DFT results

Q: What does HSE06 on r²SCAN geometries give for an O atom (bonded to 1 In and 3 Zn; 3.04 Å from the defect) at an O vacancy holding one H (charge +1; as H on metal; the missing O was bonded to 1 Ga and 3 Zn; nearest metals Zn at 1.8 Å, Zn at 1.9 Å, Zn at 2.6 Å, Ga at 3.0 Å and In at 3.4 Å) in non-crystalline InGaZnO4 (remark: such values missed their lab check; a learned potential made the glass)?
A: The quadrupole coupling C_Q of ¹⁷O is -2.15 MHz.

Task: estimate the r²SCAN result for an O atom (bonded to 1 In and 2 Zn; 3.07 Å from the defect) at an O vacancy holding one H (charge +1; as H on metal; the missing O was bonded to 1 In, 1 Ga and 2 Zn; nearest metals Zn at 2.0 Å, Zn at 2.0 Å, In at 2.5 Å, Ga at 2.9 Å and Ga at 3.2 Å) in a-In–Ga–Zn–O with cation ratio In:Ga:Zn = 3:1:2 (remark: such values missed their lab check; a learned potential made the glass; the sign means little, as η is near 1).
Answer: quadrupole coupling C_Q of ¹⁷O 4.40 MHz and field-gradient asymmetry η 0.93

Task: estimate the r²SCAN result for an O atom (bonded to 2 In, 1 Ga and 1 Zn; 3.68 Å from the defect) at an O vacancy holding one H (charge +1; as H on metal; the missing O was bonded to 1 In, 1 Ga and 2 Zn; nearest metals In at 1.9 Å, Zn at 2.0 Å, Zn at 2.1 Å, Ga at 2.2 Å and Ga at 3.6 Å) in a-In–Ga–Zn–O with cation ratio In:Ga:Zn = 2:1:1 (remark: such values missed their lab check; a learned potential made the glass).
Answer: quadrupole coupling C_Q of ¹⁷O -0.59 MHz and field-gradient asymmetry η 0.67

Q: What does r²SCAN give for an O atom (bonded to 1 In, 1 Ga and 1 Zn at 1.83 to 2.11 Å) in a-In–Ga–Zn–O with cation ratio In:Ga:Zn = 2:2:1 (defect-free quenched configuration #8) (remark: such values missed their lab check; a learned potential made the glass)?
A: The quadrupole coupling C_Q of ¹⁷O is 3.26 MHz and the field-gradient asymmetry η is 0.82.

Q: What does HSE06 on r²SCAN geometries give for an O atom (bonded to 3 In and 1 Zn; 2.91 Å from the defect) at interstitial H (charge +1; as a hydroxyl; nearest metals In at 2.6 Å, In at 2.6 Å, In at 2.7 Å, In at 2.8 Å and In at 2.8 Å) in non-crystalline In-Zn oxide of metal composition In:Zn = 1:1 (remark: such values missed their lab check; a learned potential made the glass; includes a lasting rearrangement of the glass; the sign means little, as η is near 1)?
A: The quadrupole coupling C_Q of ¹⁷O is 3.19 MHz.

Task: estimate the LAK on r²SCAN geometries result for an O atom (bonded to 4 In; 2.69 Å from the defect) at interstitial H (charge +1; as a hydroxyl; nearest metals Ga at 2.3 Å, In at 2.6 Å, In at 2.8 Å, In at 3.0 Å and In at 3.0 Å) in non-crystalline In-Ga oxide of metal composition In:Ga = 3:1 (remark: such values missed their lab check; a learned potential made the glass).
Answer: quadrupole coupling C_Q of ¹⁷O 1.86 MHz

Task: estimate the r²SCAN result for an O atom (bonded to 1 In, 1 Ga and 2 Zn; 3.83 Å from the defect) at interstitial H (charge +1; as a hydroxyl; nearest metals Zn at 2.4 Å, In at 2.5 Å, Zn at 2.5 Å, In at 2.6 Å and In at 2.6 Å) in a-In–Ga–Zn–O with cation ratio In:Ga:Zn = 4:2:3 (remark: such values missed their lab check; a learned potential made the glass; the sign means little, as η is near 1).
Answer: quadrupole coupling C_Q of ¹⁷O -2.13 MHz and field-gradient asymmetry η 0.94

Q: What does r²SCAN give for an O atom (bonded to 1 In, 1 Ga and 1 Zn; 3.11 Å from the defect) at an O vacancy holding one H (charge -1; as H on metal; the missing O was bonded to 1 In and 2 Zn; nearest metals Zn at 1.8 Å, In at 2.1 Å, Zn at 2.8 Å, Zn at 2.8 Å and Zn at 3.0 Å) in a-In–Ga–Zn–O with cation ratio In:Ga:Zn = 1:3:6 (remark: such values missed their lab check; a learned potential made the glass; it may ionize in a larger cell; metals trap two of the electrons, and in HSE06 such forms are almost never as stable as charge +1)?
A: The quadrupole coupling C_Q of ¹⁷O is 5.25 MHz and the field-gradient asymmetry η is 0.56.

Task: estimate the HSE06 on r²SCAN geometries result for an O atom (bonded to 4 In at 2.14 to 2.30 Å) in non-crystalline In2O3 (defect-free quenched configuration #3) (remark: such values missed their lab check; a learned potential made the glass).
Answer: quadrupole coupling C_Q of ¹⁷O -2.47 MHz

Task: estimate the LAK on r²SCAN geometries result for an O atom (bonded to 1 In, 1 Ga and 1 Zn; 3.26 Å from the defect) at interstitial H (charge -1; as H on metal; nearest metals Zn at 1.8 Å, In at 1.9 Å, Ga at 2.9 Å, Zn at 3.1 Å and In at 3.1 Å) in a-In–Ga–Zn–O with cation ratio In:Ga:Zn = 3:2:1 (remark: such values missed their lab check; a learned potential made the glass; usually not the lowest form at this charge).
Answer: quadrupole coupling C_Q of ¹⁷O 5.09 MHz

Task: estimate the HSE06 on r²SCAN geometries result for an O atom (bonded to 1 In, 1 Ga and 2 Zn; 2.98 Å from the defect) at interstitial H (charge -1; as H on metal; nearest metals Zn at 1.6 Å, Ga at 2.2 Å, Zn at 2.7 Å, Ga at 2.9 Å and In at 3.0 Å) in a-In–Ga–Zn–O with cation ratio In:Ga:Zn = 1:3:2 (remark: such values missed their lab check; a learned potential made the glass; usually not the lowest form at this charge).
Answer: quadrupole coupling C_Q of ¹⁷O 3.30 MHz